{"compound": "Zn3Mg3TeSe5", "space_group": "P31m, No. 157", "method": "PBEsol", "static ε_r": 9.0}
{"compound": "VScSr2O6", "space_group": "I4/m, No. 87", "method": "PBEsol", "static ε_r": 135.7}
{"compound": "scandium tantalate", "space_group": "I-4m2, No. 119", "method": "PBEsol", "static ε_r": 30.3}
{"compound": "Th4O4SeS3", "space_group": "I4mm, No. 107", "method": "r2SCAN", "static ε_r": 25.1}
{"compound": "ordered Cd0.8Hg0.2S", "space_group": "I-4m2, No. 119", "method": "PBE", "remark": "doubtful", "static ε_r": 13.2}
{"compound": "ordered BeSe0.25S0.75", "space_group": "P-43m, No. 215", "method": "PBE", "static ε_r": 7.5}
{"compound": "GaLiCs2H5F", "space_group": "Cm, No. 8", "method": "PBEsol", "static ε_r": 8.8}
{"compound": "GaAlIn2S6", "space_group": "R3, No. 146", "method": "PBEsol", "remark": "doubtful", "static ε_r": 21.7}
{"compound": "Li2NaC3", "space_group": "Imm2, No. 44", "method": "PBEsol", "static ε_r": 7.5}
{"compound": "InAlSc4N6", "space_group": "C2/m, No. 12", "method": "PBE", "remark": "doubtful", "static ε_r": 50.9}
{"compound": "ordered K2Se0.75S0.25", "space_group": "Pm-3m, No. 221", "method": "PBE", "static ε_r": 6.4}
{"compound": "sodium hydride", "space_group": "Fm-3m, No. 225", "method": "PBEsol", "static ε_r": 9.5}
{"compound": "zinc-blende CdTe", "space_group": "F-43m", "method": "PBEsol", "remark": "doubtful", "static ε_r": 12.7, "lab value": "static permittivity = 10.4 (zincblende, 300 K)"}
{"compound": "Al2BaB2O7", "space_group": "R32, No. 155", "method": "PBE", "static ε_r": 6.0}
{"compound": "TiZrAl4O10", "space_group": "Amm2, No. 38", "method": "r2SCAN", "static ε_r": 26.2}
{"compound": "In3Sc2Y2N7", "space_group": "Imm2, No. 44", "method": "PBEsol", "remark": "doubtful", "static ε_r": 90.7}
{"compound": "InAl3AsSb3", "space_group": "R3m, No. 160", "method": "PBEsol", "remark": "doubtful", "static ε_r": 15.2}
{"compound": "B3 beryllium telluride", "method": "r2SCAN", "static ε_r": 8.2}
{"compound": "Si2SnC", "space_group": "P31m", "method": "PBEsol", "remark": "doubtful", "static ε_r": 18.2}
{"compound": "Ba4F4BrClI2", "space_group": "I4mm", "method": "PBEsol", "static ε_r": 9.4}
{"compound": "Sc3InAlN5", "space_group": "R3m", "method": "PBEsol", "remark": "doubtful", "static ε_r": 41.8}
{"compound": "In3Al2GaN6", "space_group": "P31m", "method": "PBEsol", "remark": "doubtful", "static ε_r": 11.5}
{"compound": "B1 strontium selenide", "method": "LDA", "static ε_r": 11.3, "lab value": "static permittivity = 8.5"}
{"compound": "ordered In0.25Ga0.75S", "space_group": "Pm, No. 6", "method": "PBEsol", "static ε_r": 14.8}
{"compound": "ordered AlP0.5As0.5", "space_group": "R3m, No. 160", "method": "PBE", "static ε_r": 11.0}
{"compound": "Mg2CdS3", "space_group": "Cmc21", "method": "PBEsol", "static ε_r": 7.5}
{"compound": "PdNa2H4", "space_group": "I4/mmm, No. 139", "method": "PBEsol", "static ε_r": 7.1}
{"compound": "InGaAlP3", "space_group": "P3m1", "method": "PBE", "remark": "doubtful", "static ε_r": 12.7}
{"compound": "K2H6SnO6", "space_group": "R-3, No. 148", "method": "PBE", "static ε_r": 7.2}
{"compound": "Ti2SiGeO8", "space_group": "Immm, No. 71", "method": "r2SCAN", "remark": "doubtful: two programs disagree under PBEsol", "static ε_r": 53.0}
{"compound": "Na4Mg2SeS3", "space_group": "Fmm2", "method": "PBEsol", "static ε_r": 6.8}
{"compound": "aluminum nitride", "space_group": "Fm-3m, No. 225", "method": "PBEsol", "static ε_r": 18.1, "lab value": "AlN (wurtzite, P63mc): static permittivity = 8.8"}